First-principles data

HSE06 run on BTe (R-3m, No. 166) finished: calculated minimum vertical gap between the valence and conduction bands = 3.23 eV, calculated Eg^SOC = 1.73 eV
r2SCAN, harmonic run on CsHf2N3 (P-3m1) finished: lowest Γ-point optical phonon frequency (r2SCAN, negative if imaginary) = 49 cm^-1, highest Γ-point phonon frequency without LO-TO splitting (r2SCAN) = 627 cm^-1, r2SCAN minimum phonon frequency ω_min over cell-doubling modes (< 0 if imaginary) = 28 cm^-1, largest-magnitude imaginary frequency in the r2SCAN phonon spectrum (shown as negative, 0 if none) = 0 cm^-1, upper limit of the r2SCAN phonon spectrum = 663 cm^-1, average phonon frequency (r2SCAN) = 306 cm^-1
r2SCAN run on AuHg (R-3m) finished: enthalpy of formation = 0.10 eV per atom
a learned potential, on a structure that the potential relaxed and DFT didn't run on Hf8KS10 (Pmm2, No. 25) finished: volume after relaxation with a machine-learning interatomic potential instead of DFT = 19.40 Å³/atom, MLIP formation energy (MLIP-relaxed structure, no DFT relaxation) = -1.711 eV per atom, ML-potential decomposition energy (negative if stable, structure relaxed by the potential and not by DFT) = 65 meV atom⁻¹
r2SCAN run on Zr2SiSe (Cmcm, No. 63) finished: calculated band-gap energy = 0.00 eV
r2SCAN run on LiCaLuMg3N4 (Pm) finished: volume = 12.2 Å³/atom
r2SCAN run on SnZr2 (Pnma, No. 62), (101) face finished: WF = 3.95 eV
r2SCAN run on KBiTeO6 (P312), (2-1-12) surface finished: γ_surf = 0.79 J/m^2